[HSE06] Ag12CuIn3 in P4/mmm, neutral v_Ag center (site 4 of 5), supercell of 32 atoms: electronic DOS in a window of about ±0.4 eV centered on the Fermi energy = 0.270 states/eV per atom
[LDA] MgNiSc in P4/mmm, (110) facet, 6.7 Å thick: electronic DOS in a window of about ±0.2 eV centered on the Fermi energy = 0.690 states/eV per atom